First-principles data

## low-cristobalite SiO<sub>2</sub>(101) carrying 4.9 surface-bound NH<sub>2</sub> species per nm², reaction NH2* + BuSH → SBu* + NH3 (BuSH = butanethiol), surface cell area 1.63 nm², p = 10 Pa
transition-state theory on HSE06-D3(BJ)//r²SCAN+rVV10 results
remark: r2SCAN+rVV10 missed its lab check on sticking probabilities; a higher saddle may lie on the way; the slab has a lower form; the surface is metastable, as it has a lower form
log10 of the net rate per site in s⁻¹, ignoring competing reactions (150 °C): -6.7
log10 of the net rate per site in s⁻¹, ignoring competing reactions (250 °C): -5.8
log10 of the net rate per site in s⁻¹, ignoring competing reactions (350 °C): -5.2
log10 of the net rate per site in s⁻¹, ignoring competing reactions (450 °C): -4.8

## diamond cubic silicon, F<sub>i</sub>–C<sub>Si</sub>, charge 0, spin 1/2, about Cs symmetry, nucleus: Si with 1 F at 1.83 Å, 1 C at 1.95 Å and 2 Si at 2.38 to 2.39 Å, with the most spin
HSE06 hybrid DFT results
remark: this charge is never the stable one; probably depends on the cell's size; the isotropic part lacks core polarization
principal ²⁹Si hyperfine value (smallest in size): -115 MHz
principal ²⁹Si hyperfine value (middle in size): -115 MHz
principal ²⁹Si hyperfine value (largest in size): -170 MHz

## splitting of surface-bound BC into surface-bound B and C atoms on (100)-oriented, Al-terminated RuAl
harmonic transition-state theory on r²SCAN+rVV10//rev-vdW-DF2 results
remark: the same calculation in rev-vdW-DF2 missed its lab check on barriers
log10 of the forward rate constant in s⁻¹ (200 °C): -11.0
log10 of the forward rate constant in s⁻¹ (300 °C): -6.8
log10 of the forward rate constant in s⁻¹ (400 °C): -3.9
log10 of the backward rate constant in s⁻¹ (300 °C, per site at unit coverages): 8.6

## Al(CH<sub>3</sub>)<sub>3</sub>F(a) → Al(CH<sub>3</sub>)<sub>3</sub>(a) + F(a) on the Mo(111) facet
r²SCAN+rVV10//rev-vdW-DF2 results
remark: this method puts whole depositions too far uphill
reaction energy (each species adsorbed separately): -1.25 eV

## aminated monoclinic HfO2(001), with 3.8 bridging NH2 and 3.8 bridging OH per nm², reaction aniline → NHPh* + H* (by N-H scission), 1.06 nm² cell
r²SCAN+rVV10 results
remark: the slab has a lower form
length of the new H-N bond in the product: 1.02 Å
length of the new N-Hf bond in the product: 2.19 Å

## low-density non-crystalline InGaZnO<sub>4</sub> (mass density 4.75 g/cm³), In atom (with a share of the trapped electrons; neighbours O at 2.24, 2.25, 2.44 and 2.63 Å; nearest metal Ga at 3.15 Å; 3.74 Å from the defect) at an O vacancy holding one H (charge -1; as H on metal; the missing O was bonded to 2 In and 1 Ga; nearest metals Ga at 1.7 Å, In at 2.6 Å, Ga at 3.2 Å, Zn at 3.3 Å and In at 3.5 Å)
HSE06 on r²SCAN geometries results
remark: such values missed their lab check, which had only other elements; a learned potential made the glass; it may ionize in a larger cell; metals trap two of the electrons, and in HSE06 such forms are almost never as stable as charge +1
quadrupole coupling C_Q of ¹¹⁵In: 193 MHz
field-gradient asymmetry η: 0.79

## the reaction Ru(C6H6)(chd)* → Ru(chd)* + C6H6* on Ru(0001), chd: 1,3-cyclohexadiene
r²SCAN+rVV10//rev-vdW-DF2 results
remark: this method puts whole depositions too far uphill
reaction energy (each species adsorbed separately): -2.71 eV

## AlN(0001) with 0.75 ML NH<sub>2</sub> and 0.25 ML NH<sub>3</sub> on the top-layer Al atoms, band of the rock of NH3 bonded to Al (6 modes per cell), A<sub>cell</sub> = 1.0 nm²
rev-vdW-DF2 results
remark: not checked against measurements; the slab has an unscreened polarization field
infrared intensity (per cell, field normal to the surface): 7.3 km/mol

## a-In–Ga–Zn–O with cation ratio In:Ga:Zn = 10:1:1, O atom (bonded to 4 In; 1.57 Å from the defect) at interstitial H (charge -1; as a hydroxyl; nearest metals In at 2.6 Å, In at 2.7 Å, In at 2.7 Å, In at 2.8 Å and In at 2.9 Å)
HSE06 on r²SCAN geometries results
remark: such values missed their lab check; a learned potential made the glass; it may ionize in a larger cell; metals trap two of the electrons, and in HSE06 such forms are almost never as stable as charge +1
quadrupole coupling C_Q of ¹⁷O: -2.82 MHz

## gaseous SeO⁻, doublet, anion of: selenium monoxide
ωB97X-D3(BJ) results
zero-point energy: 0.050 eV
harmonic wavenumber: 802 cm-1

## monoclinic (P21/c) HfO<sub>2</sub> where Al occupies 3.12% of the cation sites and F occupies 1.56% of the anion sites, fully relaxed Hf<sub>31</sub>AlO<sub>63</sub>F supercell, one special quasi-random structure
r2SCAN meta-GGA results
remark: not checked against measurements
shortest edge of the pseudocubic cell: 5.110 Å
middle edge of the pseudocubic cell: 5.160 Å
longest edge of the pseudocubic cell: 5.305 Å

## purple plague [Fm-3m], random vacancies on the Au sublattice, Au-site fraction 17%, overall site fraction 5.8/100
LDA on PBEsol geometries results
remark: many defects may have changed form on relaxing
density of states at the Fermi level: 0.31 states/(eV atom)

## Zn in place of one Nb atom in the top plane of the Nb(110) surface
rev-vdW-DF2 results
height of Zn above the clean surface's top atoms: 0.00 Å
displacement of Zn from the lattice site: 0.01 Å
distance from Zn to the nearest Nb: 2.80 Å
Bader charge of Zn: -0.51 e
largest displacement of a host atom: 0.11 Å

## bare TiN(100), reaction Mo(MeCp)(CO)2(NO) → O* + C8H7MoNO2* (Mo(MeCp)(CO)2(NO) = dicarbonyl(methylcyclopentadienyl)(nitrosyl)molybdenum) at a full inhibitor layer of acetylacetone (enol) (bound by Hacac → C5H7O2* + ½ H2; 3.4 per nm²), 1.78 nm² cell, gas at 10 Pa
transition-state theory on r²SCAN+rVV10 results
remark: not checked against measurements; a product has no bond to the surface, and might desorb; its electronic state is in doubt; with estimated vibrations
log10 of the reverse rate constant in s⁻¹ (250 °C): -10.7

## amorphous Al2O3 with 7.2 OH per nm², N atom (in C10H31N5Ta; bonded to H, 2 C and Ta; donating an H bond to O) of reacted Ta(NMe2)5 (turned into C10H31N5Ta (with H from the slab, on O)), coverage 0.45 per nm²
PBEsol ΔSCF on r²SCAN+rVV10 geometries results
remark: its lab check passed, but had no case like this; one small patch, and a learned potential made the glass; the surface is metastable, as it has a lower form; other products may be lower
core-level N 1s binding energy (from the vacuum level of the adsorbate-free surface, calibrated to one measured line): 404.55 eV

## clean Si(001)-2×1, reaction SiCl2(g) → SiCl2* (addition to dangling bonds; the Si atom bridges the two sites) at the two atoms of one dimer (bare Ge and bare Ge), 2.36 nm² cell
r²SCAN+rVV10 results
remark: this method missed its lab check on barriers; no saddle was found
activation barrier (from the start of the path): 0.00 eV